Calculations on ZnPbO₃ (R32) with PBEsol yield a frequency of the lowest Γ-point optical mode (negative values denote imaginary frequencies) of 94.69 cm⁻¹.

Calculations on La₂PtPdP₂ (P6̄m2) (+2% (0001) biaxial strain, out-of-plane dimension fixed) with r²SCAN yield a frequency of the lowest Γ-point optical mode (negative values denote imaginary frequencies) of 66.07 cm⁻¹.

With vdW-DF-C09, we obtain for BiSI (P21/m) (on the lattice of BiSBr) a frequency of the lowest Γ-point optical mode (negative values denote imaginary frequencies) of 46.82 cm⁻¹.

With MACE-MPA-0 (machine-learned potential), we obtain for MgAlGaSnAs₄ (I4̄) (external pressure of 2 GPa) a frequency of the lowest Γ-point optical mode (negative values denote imaginary frequencies) of 68.95 cm⁻¹.